Computed values

Task: estimate the BLYP result for YPt2NiB in P4/mmm.
Answer: atomic volume 16 A^3/atom

Task: estimate the DFT-PBEsol result for triclinic Ag2Pd2AuSn in No. 1.
Answer: atomic volume 17 A^3/atom